DFT results

A sheet of BiSbTe3 (space group R3m) (1 layer) was studied in PBE+D3, where its conduction band minimum below the vacuum level equals 4.09 eV.

Within PBEsol, the (110) surface of fluorite-type SrCl2 (space group Fm-3m) (7.3 Å film) is found to have a conduction band minimum below the vacuum level of 1.55 eV.

Within rev-vdW-DF2, a 2D slab of SSe<sub>3</sub>W<sub>2</sub> (space group No. 8) (2L) (remark: doubtful) is found to have a conduction band minimum below the vacuum level of 3.97 eV.

A (11-20) slab of AsGa<sub>2</sub>In<sub>3</sub>Sb<sub>4</sub> (space group No. 160) (t<sub>film</sub> = 9.0 Å) was studied in PBE, where its conduction band minimum below the vacuum level equals 3.89 eV.

Within PBEsol, the (110) surface of zinc-blende CdSe (space group F-43m) (4.3 Å film) is found to have a conduction band minimum below the vacuum level of 3.83 eV. Experiment gives CdSe (P63mc) an electron affinity of 4.95 eV (approximate value).

Within rev-vdW-DF2, a sheet of SnSb2Te4 (space group R-3m) (1 layer) is found to have a conduction band minimum below the vacuum level of 4.45 eV.

A (11-20) slab of CuPt-ordered AlAs<sub>2</sub>Ga (t<sub>film</sub> = 6.0 Å) was studied in r²SCAN, where its conduction band minimum below the vacuum level equals 4.94 eV.

Within r²SCAN, a (010)-oriented film of zirconia (ZrO<sub>2</sub>) (t ≈ 8 Å, outermost Zr atoms replaced with Sn) is found to have a conduction band minimum below the vacuum level of 4.10 eV.

Within HSE06@PBE, the (11-20) surface of ZnSiN2 (space group P3m1) (7.6 Å film) is found to have a conduction band minimum below the vacuum level of 3.67 eV.

Within PBEsol+D3, a (11-20) slab of CuPt-type As<sub>2</sub>GaIn (t<sub>film</sub> = 6.2 Å) is found to have a conduction band minimum below the vacuum level of 4.55 eV.

A (110) slab of cesium chloride (CsCl) (space group No. 221) (t<sub>film</sub> = 11.2 Å) was studied in PBE, where its conduction band minimum below the vacuum level equals 0.89 eV.

A (11-20) slab of Al<sub>3</sub>AsNP (space group No. 156) (t<sub>film</sub> = 3.7 Å) was studied in PBEsol, where its conduction band minimum below the vacuum level equals 3.89 eV.

Within HSE06@PBE, the (11-20) surface of MgBe2As2 (space group P-3m1) (7.5 Å film) is found to have a conduction band minimum below the vacuum level of 3.39 eV.

A sheet of ZnGa2P2I2 was studied in PBE (remark: doubtful), where its conduction band minimum below the vacuum level equals 3.70 eV.

A (010) slab of HfO<sub>4</sub>Zr (space group No. 59) (t<sub>film</sub> = 3.5 Å) was studied in r²SCAN, where its conduction band minimum below the vacuum level equals 2.25 eV.

Within HSE03, a (100) slab of O<sub>4</sub>SnTi (space group No. 119) (t<sub>film</sub> = 3.8 Å) is found to have a conduction band minimum below the vacuum level of 4.31 eV.

Within PBEsol, a (0001) slab of sapphire (alumina) (t<sub>film</sub> = 4.3 Å) is found to have a conduction band minimum below the vacuum level of 2.16 eV. Experimentally, Al2O3 (phase not stated) has an electron affinity of 1.92 eV.

A (110) film of BP (about 10 Å thick) was studied in PBEsol, where its conduction band minimum below the vacuum level equals 5.17 eV.

A (100) slab of B<sub>2</sub>N<sub>3</sub>Sc (space group No. 12) (t<sub>film</sub> = 10.6 Å) was studied in PBE, where its conduction band minimum below the vacuum level equals 4.21 eV.

Within PBEsol, a (101) slab of As<sub>2</sub>Ni<sub>2</sub>Sr (space group No. 139) (t<sub>film</sub> = 3.8 Å) is found to have a conduction band minimum below the vacuum level of 4.64 eV.

Within PBEsol, the (0001) surface of alpha-quartz SiO2 (space group P3121) (11.0 Å film) is found to have a conduction band minimum below the vacuum level of 4.73 eV. In experiments on SiO2 (phase not stated), the electron affinity is 0.9 eV.

A (010) slab of As<sub>3</sub>Br<sub>3</sub>Ca<sub>2</sub>Si<sub>2</sub> (space group No. 8) (t<sub>film</sub> = 6.2 Å) was studied in PBEsol, where its conduction band minimum below the vacuum level equals 3.97 eV.

A (11-20) slab of Cd<sub>2</sub>MgTe<sub>5</sub>Zn<sub>2</sub> (space group No. 160) (t<sub>film</sub> = 4.5 Å) was studied in LDA, where its conduction band minimum below the vacuum level equals 3.21 eV.

Within r²SCAN, a sheet of BN is found to have a conduction band minimum below the vacuum level of 0.79 eV.